First-principles data

With OFR2, we obtain for K2TlVSe4 (space group I-42m, No. 121) (remark: doubtful: it includes the strain energy of another functional's geometry) a formation enthalpy of -0.93 eV atom⁻¹.

With PET-OMat-S (machine-learned potential), we obtain for C substituting for Sn (next to 1 Ge and 3 Si) in Si8Ge3Sn5 (space group P1) (1 in 10) a substitution energy E_sub of 2.05 eV.